First-principles data

Formula	Symmetry	Case	Theory	Remark	Result
the aqueous equilibrium [Zr(OH)4(H2O)2] + H3PO4 ⇌ [Zr(HPO4)(OH)2(H2O)3] + H2O	-	ligand, in any protonation state: phosphate	r2SCAN-D4/SMD//B3LYP-D4 with no outer waters	not checked against measurements, and ωB97M-V/SMD's mean absolute error on binding constants is 8.1 log units	log10 of the equilibrium constant at 25 °C 10.6
gas-phase reaction e + Mo(CO)2(NO) → NO⁺ + Mo(CO)2 + 2e	-	-	B2GP-PLYP-D3(BJ)//ωB97X-D3(BJ)	not checked against measurements; spin-contaminated; a ground state's spin is unsure	thermochemical threshold energy at 0 K 11.92 eV
amorphous Si3N4 with 4.3 NH2 and 4.3 NH per nm²	-	tetrakis(dimethylamido)hafnium adsorbed on a full inhibitor layer of HCOOH (bound by HCOOH + NH2* → CHO2* + NH3; 4.3 per nm²), less one molecule per cell,, 1.16 nm² cell, gas at 10 Pa	transition-state theory on ωB97M-V//r2SCAN+rVV10	not checked against measurements; one patch of a glass that a learned potential made; the slab has a lower form; with estimated vibrations	log10 of the equilibrium fractional coverage by the intact molecule, ignoring reactions (250 °C) -7.4
perovskite SrTiO3 with 4 Ca for Sr in 8 formula units	-	one quasi-random cell, (001) film clamped to the lattice of SrVO3, space group Pm	r2SCAN+rVV10	not checked against measurements; the perovskite cell's tilts and polarity may come from its cation order; for one orientation of the dopants	strain energy relative to the stress-free cell 20.6 meV per formula unit
amorphous In-Ga-Zn oxide (In:Ga:Zn = 2:1:1)	-	In atom (bonded to 5 O; 3.88 Å from the defect) (the higher in shift of 2 such) at an O vacancy holding one H (charge +1; as H on metal; the missing O was bonded to 1 In, 1 Ga and 2 Zn; nearest metals In at 1.9 Å, Zn at 2.0 Å, Zn at 2.1 Å, Ga at 2.2 Å and Ga at 3.6 Å)	r2SCAN	not checked against measurements; a learned potential made the glass; without the cell's charged background, about 0.2 eV higher per unit of positive charge; with the core hole its sign may differ	initial-state In 1s binding-energy shift (relative to its element's mean in the defect-free film) 0.36 eV; initial-state In 1s binding-energy shift (relative to the same atom without the defect) 0.12 eV
pristine Mo(110)	-	reaction Mo(CO)6 → Mo(CO)5* + CO* at a full inhibitor layer of HCOOH (bound by HCOOH → CHO2* + ½ H2; 7.2 per nm²), lateral cell area 1.54 nm², under 10 Pa of gas	transition-state theory on r2SCAN+rVV10	not checked against measurements; the inhibitors move aside, over an unknown barrier; with estimated vibrations	log10 of the net rate per site in s⁻¹, ignoring competing reactions (150 °C) -34.8; log10 of the net rate per site in s⁻¹, ignoring competing reactions (250 °C) -28.8; log10 of the net rate per site in s⁻¹, ignoring competing reactions (350 °C) -24.8
TiSi2	Fddd	Ag migration by the vacancy mechanism, on Ti's site, paired with a vacancy of Ti, axes a < b < c	PBEsol on r2SCAN geometries	not checked against measurements	solute-vacancy binding energy (positive if they attract) 0.44 eV
3C-SiC (space group F-43m) doped with 1.5×10²¹ cm⁻³ In occupying 3.12% of the C sites	-	neutral dopants arranged periodically, fixed undoped r2SCAN cell, without spin-orbit interaction	r2SCAN	not checked against measurements	shift on doping of the lowest level into which the valence band edge splits (majority spin) -0.291 eV; spectral weight of the lowest level into which the valence band edge splits (majority spin) 79 %; shift on doping of the second-lowest level into which the valence band edge splits (majority spin) 1.550 eV; spectral weight of the second-lowest level into which the valence band edge splits (majority spin) 16 %